We ran r2SCAN, with independent particles on OsReB4 (Pmm2) and found that its extinction coefficient κ of the film at a wavelength of 193 nm is 2.29, its optical constant n of the film at a wavelength of 193 nm is 2.29 and its film thickness required to reach an optical density of 3 at 193 nm is 45 nm.
We ran r2SCAN on Heusler PbPd2Yb and found that its heat of formation is -0.66 eV per atom.
When HfPbN2 (R-3m) is calculated with r2SCAN+rVV10, the theoretical density is 11.89 g/cm³ and the crystal binding energy relative to isolated atoms is 5.70 eV per atom.
We ran r2SCAN+rVV10 on SbSe2 (P-3m1) and found that its bulk modulus B_0 is 32 GPa.